formula	symmetry	system	method	remark	result
MnCl2(10-14)	-	reaction Mn(OiPr)* + Cl* + iPrOH(g) → Mn(OiPr)2* + HCl(g) at a top Mn atom (originally bonded to 5 Cl), 1.58 nm² cell	RPBE//r²SCAN+rVV10	not checked against measurements	reaction energy of the ligand's uptake 0.98 eV
reaction 2 Ni(tmeda)Cl2(g) + 13/3 Al(CH3)3(g) → Ni2Al3(s) + 4/3 AlCl3(g) + 2 tmeda(g) + 13/4 C2H4(g) + 13/2 CH4(g)	-	tmeda: tetramethylethylenediamine	ωB97M-V with measured sublimation enthalpies and rev-vdW-DF2's formation energy of the solid	this method missed its lab check	reaction enthalpy at 298 K -5.09 eV
the reaction CH3CH2I* → CH2CH2I* + H* on Ir(111) precovered with 1.9 (EtCp) per nm²	-	1.61 nm² cell	optB88-vdW//rev-vdW-DF2	the same calculation in rev-vdW-DF2 missed its lab check on clean surfaces' barriers; further bonds break past the saddle	activation barrier from the adsorbed reactant 0.38 eV; reverse activation barrier from the separately adsorbed products 0.28 eV
non-crystalline In-Ga oxide of metal composition In:Ga = 1:2	-	O atom (bonded to 3 Ga at 1.83 to 1.92 Å), quenched sample no. 5, free of defects	r²SCAN	such values missed their lab check; a learned potential made the glass	quadrupole coupling C_Q of ¹⁷O 4.93 MHz; field-gradient asymmetry η 0.78
bare m-HfO₂(1̄11) surface	-	Hf atom (in C4H12HfN2; bonded to 2 N, and to 3 O of the surface) of the adsorbed product of the step Hf(NMe2)3* → Hf(NMe2)2* + NMe2* (earlier: Hf(NMe2)4 dissociates at its bond to NMe2), surface concentration Γ = 0.76 nm⁻²	r²SCAN+rVV10	the product may have lower forms	shortest bond length Hf-N 2.03 Å; longest bond length Hf-N 2.13 Å; shortest bond length Hf-O (to the surface) 1.92 Å; longest bond length Hf-O (to the surface) 2.54 Å; height above the adsorbate-free surface's top heavy atom 1.2 Å
antipolar orthorhombic (Pbca) ZrO₂ doped with 6.25 cat.% Nd, charge-compensated by oxygen vacancies on 1.56% of the O sites	-	in-plane cell vectors of the polar phase's (111) plane scaled by 0% biaxial strain, own orientation of lowest energy, one special quasi-random Zr₃₀Nd₂O₆₃ cell	r²SCAN+rVV10	-	effective coordination number of Nd 6.5; mean bond length of Nd 2.348 Å; effective coordination number of Zr 6.7; mean bond length of Zr 2.148 Å; effective coordination number of O 3.4; mean bond length of O 2.152 Å
Ge(100)-(2×1):H with one H bonded to each Ge of every dimer	-	band of the Hf-N stretch of N bonded to two C and Hf (mixed with the N-C stretch of CH2 bonded to C and N; the lower in wavenumber of 2 such; one mode per cell) at the reacting site after the step Ge-H* + Hf(NEtMe)4 → Ge-Hf(NEtMe)3* + HNEtMe, 1.3 nm² surface cell	PBEsol	not checked against measurements; the product may have lower forms	infrared intensity (per cell, field normal to the surface) 0.0 km/mol
bare ruthenium (0001) substrate	-	band of the symmetric C-H stretch of CH3 bonded to three Ru (3 modes per cell) at the reacting site after the step AlMe2* → AlMe* + Me* (earlier: AlMe3 monomer dissociates at its bond to Me), 1.0 nm² surface cell	r²SCAN+rVV10	such values missed their lab check in r2SCAN+rVV10; one Me had left the Al atom beforehand, which the equation doesn't show; the product may have lower forms	harmonic wavenumber (intensity-weighted mean) 2770 cm-1; anharmonic wavenumber (Morse estimate) 2624 cm-1; harmonic wavenumber with D in place of H 1987 cm-1
freestanding (100)-oriented tetragonal Hf₀.₅Zr₀.₅O₂ (P42/nmc) thin film with a thickness of 8 cation layers	-	indexed with a = 3.6 Å, b = 3.6 Å, c = 5.2 Å, alternating Hf/Zr layers, no adsorbates	LDA on r²SCAN+rVV10 geometries	not checked against measurements; it may have no barrier to the lower form; only metastable	surface energy (mean of both faces) 1.83 J/m²; energy relative to the bulk monoclinic (P21/c) phase 614.6 meV per cation
regular O atom near the interface of Al2O3 on cation-terminated In0.5Ga0.5As(001)	-	1.5 Å into the amorphous Al2O3 from interface 2, the lower cation-terminated (001) face of In0.5Ga0.5As against Al2O3, total charge +1, reaction: H in a bond of the channel → H on the interface's O	r²SCAN	one path at one site in one model; the bonds that change differ from those named; the products have a lower arrangement; only H's modes are counted; not checked against measurements	zero-point correction to the forward barrier (with hydrogen) -0.064 eV; zero-point correction to the forward barrier (with deuterium) -0.045 eV; zero-point correction to the reverse barrier (with hydrogen) -0.200 eV; zero-point correction to the reverse barrier (with deuterium) -0.141 eV; zero-point correction to the reaction energy (with hydrogen) 0.136 eV; zero-point correction to the reaction energy (with deuterium) 0.096 eV
aqueous cleavage of the Si-O bond of Si((CH2)3NH2)(OH)2-OSiH3 (a cluster model of a low-k film or a silane's monolayer) by water (helped by H3PO4)	-	3 additional explicit water molecules, 1 M etchant, associative mechanism	r²SCAN-D4/SMD//B3LYP-D4	this method missed its lab check; in ωB97M-V/SMD it lies below a neighboring minimum, so is no barrier from that side	Gibbs energy of the first transition state relative to the separated reactants (Si-O forms and H transfer, 25 °C) 25.3 kJ/mol
gaseous Ga(iPr)2	-	name: diisopropylgallium	G0W0@ωB97X-D3(BJ)//ωB97X-D3(BJ)	not checked against measurements	binding energy of occupied level 1 (counted from the highest, with levels of like energy grouped) 6.8 eV; binding energy of occupied level 2 (counted from the highest, with levels of like energy grouped) 8.4 eV; binding energy of occupied level 3 (counted from the highest, with levels of like energy grouped) 8.9 eV; binding energy of occupied level 4 (counted from the highest, with levels of like energy grouped) 11.4 eV; binding energy of occupied level 5 (counted from the highest, with levels of like energy grouped) 12.0 eV; binding energy of occupied level 6 (counted from the highest, with levels of like energy grouped) 12.1 eV
a shorted capacitor of polar (Pca21) HfO2 (001) between LaO-ended LaNiO3(001) electrodes	-	8 cation planes thick, cubic perovskite LaNiO3 strained to fit the film, abrupt single-domain model, polarization counted from cubic fluorite	self-consistent HSE06 on r²SCAN+rVV10 geometries	not checked against measurements; the electrode is strained by up to 6.6%; an electrode reconstructed; a hybrid is unreliable in the metal	out-of-plane electric field in the film (negative if it opposes the polarization) -3.9 MV/cm
bare rutile TiO₂(110)	-	ordered monolayer of the thiol C10H5F17S (R-SH → RS* + H*, R = 1H,1H,2H,2H-perfluorodecyl, H* on a surface anion), molecules packed at 3.49 per nm², 2 to a cell	r²SCAN+rVV10 on rev-vdW-DF2 geometries	this kind of calculation missed its lab check; sensitive to the slab's thickness; such changes were mostly too negative; protons moved, so the layer isn't quite the equation's product	change in work function on coating (the step in the vacuum level, with no band bending) 0.22 eV
reaction Rh(MeCp)(chd)* → Rh(cyclo[CH2CHCHCHCHCH])(MeCp)* + H* on Rh(211) precovered with 1.7 (MeCp) per nm²	-	1.78 nm² cell, chd: 1,3-cyclohexadiene	RPBE//rev-vdW-DF2	the layer has a lower arrangement that the search missed; the barrier may be too high, as the path starts above the reactants' lowest state; the saddle has no imaginary mode on a rigid slab; DFT didn't follow the whole path	energy of the transition state relative to the gas-phase reactant 2.39 eV
Al₂O₃(11̄02) (α phase, hydroxylated, terminal OH: 4.1 nm⁻², bridging OH: 4.1 nm⁻²)	-	C atom (in C2H5S; bonded to 3 H and C) of reacted EtSH (split into C2H5S (on Al) and H (on O)), surface concentration Γ = 0.82 nm⁻²	r²SCAN+rVV10	other products may be lower	bond length C-H 1.09 Å; bond length C-C 1.52 Å; height above the adsorbate-free surface's top heavy atom 2.3 Å
one Ge atom inserted into an a-C:H network containing 36% hydrogen	-	charge state +1, EF at midgap, averaged over the lowest-energy site of each cell	r²SCAN+rVV10 on r²SCAN geometries	not checked against measurements; the glass is a bond-switching model; charge or spin leaves the guest in some cells; the glass settled further in some cells	solution energy (against bulk Ge) 3.33 eV; solution energy (against a free Ge atom) -0.73 eV
rhombohedral lanthanum aluminate	R3̄c, #167	Cu_Al center, spin-polarized, total moment 1 μB at charge state -1 and 0 μB at charge state -2	HISS	such values missed their lab check	vertical photoionization energy (electron release from charge -2) 2.53 eV; vertical emission energy if radiative (hole capture at charge -2) 3.63 eV
non-crystalline Ga-Zn oxide of metal composition Ga:Zn = 2:1	-	O atom (bonded to 3 Ga; 2.98 Å from the defect) at interstitial H (charge -1; as H on metal; nearest metals Ga at 1.6 Å, Ga at 2.0 Å, Ga at 2.5 Å, Ga at 3.1 Å and Zn at 3.4 Å)	r²SCAN	such values missed their lab check; a learned potential made the glass; usually not the lowest form at this charge	quadrupole coupling C_Q of ¹⁷O 5.98 MHz; field-gradient asymmetry η 0.30
interstitial hydrogen in amorphous indium gallium zinc oxide (In:Ga:Zn = 3:1:1)	-	simulation cell of 168 atoms, sample ID 2	HSE06	a learned potential made the glass; the activation energy is too high, to judge by measurements	long-range migration barrier from the deepest site (charge +1) 1.30 eV
the reaction SiH2I2* → SiH2I* + I* on Si-terminated tetragonal MoSi2(112) precovered with 1.8 C6H6 per nm²	-	1.65 nm² cell	rev-vdW-DF2	-	Si-I distance in the transition state (breaking bond) 2.60 Å; magnitude of the transition state's imaginary frequency (rigid slab) 101 cm-1; net Bader charge on the adsorbate in the transition state -0.11 e; zero-point correction to the forward barrier -0.02 eV
N replacing O near the interface of an amorphous HfO₂ layer on amorphous In₃GaZn₂O₈	-	a-In₃GaZn₂O₈ side, 0.5 Å from interface 1, local coordination 1 Ga + 1 Hf + 1 Zn	r²SCAN	one site in one model; a metastable level in HSE06; the glass itself may hold the carrier; includes a wider rearrangement of the stack; not converged with the cell's size; the same calculation in HSE06 missed its lab check	transition level above valence band of amorphous In3GaZn2O8 (+3/+2) 0.89 eV; transition level above valence band of amorphous In3GaZn2O8 (+2/+1) 0.67 eV
tantalum nitride (TaN)	P6̄m2, #187	Iᵢ center, most stable site, I takes a site of N and pushes that atom out, I next to 4 N and 6 Ta, host N displaced off the lattice sites	r²SCAN	-	Bader charge of I -0.46 e; Bader volume of I 17.0 Å³
underdense amorphous InGaZnO₄ of density 4.75 g/cm³	-	O atom (neighbours Ga at 1.96 Å (which has 4 O), In at 2.19 Å (5 O), In at 2.21 Å (5 O), In at 2.25 Å (5 O); 2.71 Å from the defect) at an O vacancy (charge +2; the missing O was bonded to 2 In, 1 Ga and 1 Zn; nearest metals Ga at 2.1 Å, In at 2.2 Å, In at 2.7 Å, Zn at 2.9 Å and Ga at 3.1 Å)	r²SCAN with half a core hole	such values missed their lab check; a learned potential made the glass; includes a lasting rearrangement of the glass	shift of the onset of the O K-edge absorption (relative to the same atom without the defect) 0.06 eV; shift of the centroid of the O K-edge absorption (relative to the same atom without the defect) -0.05 eV
Al₈As₇Sb	F4̄3m, #216	La_Al center, ordered alloy, 16e site, 4 As neighbours at a mean 2.48 Å, most favourable growth conditions, Δμ_La = -2.5 eV and Δμ_Al = 0 eV relative to the elements	r²SCAN with HSE06 band edges	a lower state may be missing; not converged with the cell's size; not checked against measurements	formation energy with Fermi level at valence band top (charge 0) 2.31 eV; formation energy with Fermi level in mid gap 2.31 eV
α-quartz silica	-	(v_Si + Zr_Si) complex, spin-polarized, total moment 1 μB at charge state -1 and 0 μB at charge state -2	r²SCAN + one-dimensional multiphonon theory with HSE06 coupling	the same atoms are lower as another defect; it has rearranged away from the named sites; the repulsion is overstated; depends on where the coupling is taken; such values missed their lab check badly, and real capture can be far faster	direct multiphonon capture cross-section at 300 K (electron capture at charge -1) 8.9e-23 cm²
PF3 adsorbed on Ni-terminated δ-Ni2Si(100) (axes b < a < c) precovered with 8.6 SiCl per nm²	-	1.05 nm² cell	RPBE//rev-vdW-DF2	the same calculation in rev-vdW-DF2 missed its lab check on clean surfaces; the layer rearranges into a lower form than its reference	adsorption energy (negative if bound) 0.06 eV
zinc-blende SiGe	F-43m	P on Ge's site next to a vacancy of Ge, an ordered alloy, net spin 1 μB at charge 0 and 0 μB at charge -1	HISS	the same atoms are lower as another defect; it has rearranged away from the named sites; a lower electronic state was found; the carrier changes its orbital on the way; one vibration describes it poorly; such barriers missed their lab check, and real ones can be far lower	classical capture barrier from the configuration-coordinate curves (electron capture at charge 0) 1.06 eV; Marcus capture barrier (electron capture at charge 0) 0.02 eV; Marcus capture barrier (hole capture at charge -1) 0.16 eV
initially clean Pd(100) after adsorption of 0.8 Cl atoms per nm²	-	reaction HCl(g) → Cl(surface) + 1/2 H2(g), 1.21 nm² supercell	rev-vdW-DF2//r²SCAN+rVV10	r2SCAN+rVV10 missed its lab check; its electronic state is in doubt; r2SCAN+rVV10's magnetism here may be an artefact	mean reaction energy (from zero up to this coverage) -1.23 eV
prereaction complex for the ligand exchange Pt(CH₃)₂F₄(g) + Al(CH₃)₃(g) → Pt(CH₃)₃F₃(g) + Al(CH₃)₂F(g)	-	singlet spin state	PW6B95-D3(BJ)//ωB97X-D3(BJ)	not checked against measurements	enthalpy at 298 K relative to the separated reactants -79.2 kJ/mol
amorphous In-Ga oxide (In:Ga = 2:1)	-	O atom (bonded to 4 In; to 3 In and 1 Ga without the defect; 3.94 Å from the defect) at interstitial H (charge -1; as a hydroxyl; nearest metals In at 2.5 Å, Ga at 2.7 Å, In at 2.8 Å, In at 2.8 Å and Ga at 2.9 Å)	r²SCAN	not checked against measurements; a learned potential made the glass; it may ionize in a larger cell; metals trap two of the electrons, and in HSE06 such forms are almost never as stable as charge +1; includes a lasting rearrangement of the glass; without the cell's charged background, about 0.2 eV higher per unit of positive charge; with the core hole its sign may differ	initial-state O 1s binding-energy shift (relative to its element's mean in the defect-free film) -0.51 eV; initial-state O 1s binding-energy shift (relative to the same atom without the defect) -0.11 eV
monoclinic zirconia	-	(Sc_Zr + Mg_Zr) complex, charge -1, atom: Mg with 7 O at 2.04 to 2.32 Å, part of the defect	r²SCAN	-	Bader charge of Mg (ground state) 1.71 e